At the MACE-MPA-0 (machine-learned potential) level, Li2NbBiO6 in R-3 (remark: without LO-TO splitting) shows a highest phonon wavenumber at q = 0 (without LO–TO splitting) of 711 1/cm.

At the PET-OMAD-S+D3(BJ) (machine-learned potential) level, ordered In0.5Ga0.5S0.5Se0.5 in R3m (remark: without LO-TO splitting) shows a highest phonon wavenumber at q = 0 (without LO–TO splitting) of 301 1/cm.

According to SevenNet-l3i5+D3(BJ) (machine-learned potential), ordered Mg0.4Cd0.2Hg0.4S in I-4m2 (remark: without LO-TO splitting) has a highest phonon wavenumber at q = 0 (without LO–TO splitting) of 348 1/cm.

At the MACE-MPA-0 (machine-learned potential) level, Ni2CuSn in Ama2 (remark: without LO-TO splitting) shows a highest phonon wavenumber at q = 0 (without LO–TO splitting) of 226 1/cm.